- gaseous Ga(EtCp)Me2⁺, doublet, rearranged, cation of: (ethylcyclopentadienyl)dimethylgallium: ωB97X-D3(BJ) shortest d(Ga–C) 1.937 Å
- gaseous GaMe2Ph: PBE0-D3(BJ) smallest Ga-C interatomic distance, central atom to ligand 1.955 Å, longest Ga–C distance from central atom to ligand 1.960 Å, partial charge on the central Ga from IAO population analysis 0.90 e, Bader charge of the central Ga atom 1.32 e
- gaseous Ga(allyl)⁻, doublet, rearranged, anion of: (allyl)gallium: ωB97X-D3(BJ) (remark: more diffuse functions might bind the anion more; the ion is at best metastable) shortest d(Ga–C) 2.238 Å
- gaseous GaMe(vinyl)⁺, singlet, cation of: methyl(vinyl)gallium: ωB97X-D3(BJ) shortest centre–ligand Ga–C bond distance 1.886 Å, maximum Ga–C distance (central atom to ligand) 1.905 Å, C–Ga–C valence angle 179 degrees
- gaseous Ga(EtCp)Me⁺, singlet, cation of: (ethylcyclopentadienyl)(methyl)gallium: ωB97X-D3(BJ) shortest centre–ligand Ga–C bond distance 1.923 Å, maximum Ga–C distance (central atom to ligand) 2.172 Å, C-Ga-EtCp angle 179 degrees
- gaseous GaMe2(OH), name: hydroxodimethylgallium: ωB97X-D3(BJ) shortest centre–ligand Ga–C bond distance 1.955 Å, maximum Ga–C distance (central atom to ligand) 1.965 Å, d(Ga–O) 1.803 Å, C–Ga–C valence angle 130 degrees, narrowest C–Ga–O angle 113 degrees, maximum bond angle θ(C-Ga-O) 117 degrees
- gaseous GaMe2(dmp)⁺, doublet, cation of: (3-dimethylaminopropyl)dimethylgallium: ωB97X-D3(BJ) shortest centre–ligand Ga–C bond distance 1.946 Å, maximum Ga–C distance (central atom to ligand) 2.423 Å, d(Ga–N) 2.076 Å, C-Ga-C bond angle (min.) 100 degrees, widest C–Ga–C angle 137 degrees, narrowest C–Ga–N angle 84 degrees
- gaseous GaMe2(OH)⁺, doublet, cation of: hydroxodimethylgallium: ωB97X-D3(BJ) shortest centre–ligand Ga–C bond distance 1.931 Å, maximum Ga–C distance (central atom to ligand) 2.291 Å, d(Ga–O) 1.729 Å, C–Ga–C valence angle 105 degrees, narrowest C–Ga–O angle 96 degrees, maximum bond angle θ(C-Ga-O) 159 degrees